Computed values

At the LDA level, MnCo3Pt2Ni2 (space group P-4m2) shows a magnetic moment per atom of 1.3 Bohr magnetons per atom.
At the AM05 level, MoPt3 (space group Pm-3m) (-1.5% equibiaxial strain in (001)) shows a magnetic moment per atom of 0.0 Bohr magnetons per atom.
At the r²SCAN level, RhCuF6 (space group C2/m) (C2/m chemical order, 100% hetero-pairs) shows a magnetic moment per atom of 0.2 Bohr magnetons per atom.
At the PBEsol level, Mn2MoN (space group R3m) shows a magnetic moment per atom of 0.3 Bohr magnetons per atom.
According to LDA, FePd6Sb (space group P4/mmm) has a magnetic moment per atom of 0.6 Bohr magnetons per atom.
At the HISS level, HfFeCu4 (space group F-43m) shows a magnetic moment per atom of 0.2 Bohr magnetons per atom.
At the HSE06 level, TaNb2MoCo8 (space group P3m1) (external pressure of 2.5 GPa) shows a magnetic moment per atom of 1.6 Bohr magnetons per atom.
At the PBEsol level, Fe2Co3 (space group P3m1) (remark: doubtful) shows a magnetic moment per atom of 1.9 Bohr magnetons per atom.